First-principles data

At the DFT-PBEsol level, a 2-atom Ta cluster on bare θ-TaN(0001), ending in Ta (best structure from the search, no reaction with the substrate) (remark: the same calculation in r2SCAN+rVV10 missed its lab check) shows an energy gain per atom on clustering of isolated adatoms (positive if clustering is favourable) of 0.58 eV, a detachment energy of one atom to an isolated adatom of 1.16 eV, a formation energy per atom with respect to bulk metal of 1.00 eV and an average energy per atom needed to remove all atoms of the cluster from the surface to vacuum as free atoms of 7.93 eV.
According to r2SCAN-D4/SMD//B3LYP-D4, the wet-etch step in which aqueous F⁻ breaks the Ge-O bond of the SiGe cluster model GeH2(SiH3)-OH (associative alternative to the lowest reaction path identified, at 1 M etchant with 3 more explicit waters) (remark: this method missed its lab check; rough, as a constrained structure stands in for a saddle) has a maximum Gibbs energy rise from the reactants or any minimum to a later transition state at 25 °C of 82.8 kJ mol⁻¹.
At the scalar-relativistic ωB97M-V level, an isolated Ca⁰–Se⁰ atom pair (pair energy minus the sum of the isolated-atom energies, lowest state found) (remark: not checked against measurements) shows an energy relative to the separated atoms at R = 2 Å of -0.837 eV and an energy relative to the separated atoms at R = 2.2 Å of -2.467 eV.
At the LAK on r2SCAN geometries level, an O atom (bonded to 1 In, 1 Ga and 2 Zn; 3.99 Å from the defect) at interstitial H (charge -1; as a hydroxyl; nearest metals Zn at 2.7 Å, In at 2.8 Å, Ga at 2.8 Å, In at 3.0 Å and Zn at 3.1 Å) in low-density amorphous InGaZnO4 (5.24 g/cm³) (remark: such values missed their lab check; a learned potential made the glass; metals trap two of the electrons, and in HSE06 such forms are almost never as stable as charge +1; includes a lasting rearrangement of the glass) shows a ¹⁷O quadrupolar coupling constant C_Q of 1.23 MHz.